Computed values

Task: estimate the r²SCAN result for NaGaH4 [Cmcm].
Answer: incompressibility 12 GPa

Task: estimate the r²SCAN result for La$_{2}$Lu$_{2}$IrAu$_{3}$ [#6].
Answer: incompressibility 87 GPa

Task: estimate the r²SCAN result for CaLaNiN2 [Cmcm] (no spin).
Answer: incompressibility 101 GPa

Task: estimate the r²SCAN result for Sn2PtOsTa2 [P-4m2] (nonmagnetic calculation).
Answer: incompressibility 189 GPa

Task: estimate the r2SCAN+U result for Cr$_{2}$Os$_{3}$O$_{10}$ [#136].
Answer: incompressibility 247 GPa

Task: estimate the r²SCAN result for UVN3 [Pnma].
Answer: incompressibility 253 GPa

Q: What does r²SCAN give for RhAsSe [#29]?
A: The incompressibility is 142 GPa.

Task: estimate the r2SCAN+rVV10 result for WXe$_{2}$Cl$_{6}$ [#225].
Answer: incompressibility 5 GPa